Computed values

At the HSE06 ΔSCF on r2SCAN geometries level, a Zn atom (with a share of the trapped electrons; neighbours O at 1.93, 2.03 and 2.07 Å; nearest metal Ga at 2.48 Å; 1.55 Å from the defect) at an O vacancy holding one H (charge -1; as H on metal; the missing O was bonded to 2 Ga and 2 Zn; nearest metals Zn at 1.6 Å, Ga at 1.8 Å, Ga at 2.1 Å, Zn at 2.2 Å and Ga at 3.2 Å) in a-Ga-Zn-O (cation ratio Ga:Zn = 5:1) (remark: not checked against measurements; a learned potential made the glass; metals trap two of the electrons; without the cell's charged background, about 0.2 eV higher per unit of positive charge) shows a core-level Zn 2p binding-energy shift (relative to its element's mean in the defect-free film) of -0.53 eV.
At the LAK ΔSCF on r2SCAN geometries level, a Zn atom (neighbours O at 1.91, 1.93, 1.96 and 2.18 Å; nearest metal Zn at 2.93 Å) in amorphous In-Zn oxide (In:Zn = 2:1) (defect-free, quenched sample 5) (remark: not checked against measurements; a learned potential made the glass) shows a core-level Zn 2p binding-energy shift (relative to its element's mean in the defect-free film) of -0.14 eV.
According to r2SCAN ΔSCF, a zinc-site vacancy neighboring interstitial hydrogen in ZnSe (charge -1, atom: Zn with 4 Se at 2.40 to 2.49 Å, 3.9 Å from the defect) (remark: such values missed their lab check, which had only other elements) has a core-level Zn 2p binding-energy shift (relative to the perfect crystal) of -0.51 eV, an initial-state part of the Zn 2p shift (relative to the perfect crystal) of -0.52 eV and a final-state (screening) part of the Zn 2p shift (relative to the perfect crystal) of 0.01 eV.
At the LAK ΔSCF on r2SCAN geometries level, a Zn atom (neighbours O at 2.01, 2.02, 2.03, 2.08 and 2.44 Å; nearest metal Zn at 2.79 Å) in amorphous multicomponent oxide with In, Ga and Zn cations in a mole ratio of 10:1:1 (pristine, quenched model 6) (remark: not checked against measurements; a learned potential made the glass) shows a core-level Zn 2p binding-energy shift (relative to its element's mean in the defect-free film) of 0.08 eV.
At the HSE06 ΔSCF on r2SCAN geometries level, a Zn atom (neighbours O at 1.85, 1.85 and 1.95 Å; nearest metal Zn at 2.96 Å; 2.29 Å from the defect) at an O vacancy (charge +2; the missing O was bonded to 2 Ga and 1 Zn; nearest metals Ga at 2.3 Å, Zn at 2.3 Å, Ga at 2.4 Å, Ga at 3.1 Å and Ga at 3.4 Å) in amorphous Ga-Zn oxide (Ga:Zn = 2:1) (remark: not checked against measurements; a learned potential made the glass; without the cell's charged background, about 0.2 eV higher per unit of positive charge) shows a core-level Zn 2p binding-energy shift (relative to its element's mean in the defect-free film) of 0.27 eV.
At the r2SCAN ΔSCF level, a Zn atom (neighbours O at 1.93, 1.98, 2.07 and 2.08 Å; nearest metal Zn at 2.81 Å) in a-Ga-Zn-O (cation ratio Ga:Zn = 1:2) (pristine, quenched model 6) (remark: not checked against measurements; a learned potential made the glass) shows a core-level Zn 2p binding-energy shift (relative to its element's mean in the defect-free film) of 0.56 eV.
At the HSE06 ΔSCF on r2SCAN geometries level, a Zn atom (neighbours O at 1.96, 1.97, 2.04 and 2.05 Å; nearest metal Zn at 2.65 Å; 3.93 Å from the defect) at an O vacancy (charge +2; the missing O was bonded to 2 Ga and 1 Zn; nearest metals Ga at 3.0 Å, Zn at 3.0 Å, Ga at 3.0 Å, Ga at 3.0 Å and Ga at 3.7 Å) in amorphous Ga-Zn oxide (Ga:Zn = 1:1) (remark: not checked against measurements; a learned potential made the glass; includes a lasting rearrangement of the glass; without the cell's charged background, about 0.2 eV higher per unit of positive charge) shows a core-level Zn 2p binding-energy shift (relative to its element's mean in the defect-free film) of 0.14 eV.
At the HSE06 ΔSCF on r2SCAN geometries level, a Zn atom (neighbours O at 1.88, 1.99, 2.00 and 2.03 Å; nearest metal Zn at 2.76 Å) in amorphous In-Ga-Zn oxide (In:Ga:Zn = 2:1:3) (defect-free, quenched sample 5) (remark: not checked against measurements; a learned potential made the glass) shows a core-level Zn 2p binding-energy shift (relative to its element's mean in the defect-free film) of -0.22 eV.